Calculated properties

1. bilayer of α-In2Se3-type In2S3 (fourfold side down) on α-In2Se3-type In2S3 (fourfold side up) in AcBbA AbBcA stacking, ε<sub>xx</sub> = ε<sub>yy</sub> = -2%, atomic planes listed from the bottom, A/B/C for anions and a/b/c for cations: optB86b-vdW (remark: not checked against measurements; a layer's own planes slip at some shifts, so it may keep its form only by symmetry) energy relative to AcBbA BcCaB stacking 82.56 meV per unit cell, interlayer spacing between the facing atomic planes 3.681 Å
2. bilayer of α-In2Se3-type In2Te3 (fourfold side down) on α-In2Se3-type In2Te3 (fourfold side up) midway between AcBbA BcCaB and AcBbA CaAbC stacking, stacking written from the bottom layer up, anion sites capitalized: optB86b-vdW (remark: not checked against measurements; a layer's own planes slip at some shifts, so it may keep its form only by symmetry; sensitive to the choice of valence shells) energy relative to AcBbA BcCaB stacking 26.45 meV per unit cell, interlayer spacing between the facing atomic planes 3.388 Å